With r²SCAN, we obtain for Al_Ni in intermetallic Pd6NiCu (space group #123) (on 1 of 4 sublattice sites) an energy of substitution of -2.58 eV.
Calculations on Be_Pt in intermetallic Pt3In2 (space group #194) (on 1 of 24 sublattice sites) with HISS yield an electronic density of states near the Fermi level (within about 0.4 eV) of 0.181 states/eV per atom.
With DD-RSH-CAM, we obtain for Sb_S (site 1 of 3) in orpiment (arsenious sulfide) (on 1 of 24 sublattice sites) a calculated gap between the highest occupied and lowest unoccupied levels of 1.354 eV, a total spin moment m_s of the cell of 1 μB and a largest single-site spin moment (m_max) of 0.496 μB.
Calculations on Mn2Co3Al (space group Cmmm) with r²SCAN+rVV10 yield an E_f of -0.31 eV per atom.
With PET-OMat-S (machine-learned potential), we obtain for Ti2MoSb (titanium molybdenum antimonide) (space group #123) an elastic stiffness c44 of 43.38 GPa, a Poisson's ratio (Hill) of 0.340, a polycrystalline longitudinal sound velocity of 5.262 km/s, a transverse sound velocity v_t of the polycrystalline aggregate of 2.591 km/s and a Θ_D (elastic) of 334.1 K.
Calculations on the (110) surface plane of intermetallic TiTaNbMo6 (space group #42) (film thickness 8.6 Å) with r²SCAN yield a γ_surf of 3.05 J/m².
With HSE06, we obtain for the (100) surface of TiTa2Si2 (space group P4/mbm) (6.6 Å film) a workfunction of 4.21 eV.
With r²SCAN, we obtain for the (100) surface plane of NbVN2 (niobium vanadium nitride) (space group #44) (film thickness 5.7 Å) (remark: doubtful) an electron affinity χ of 3.96 eV.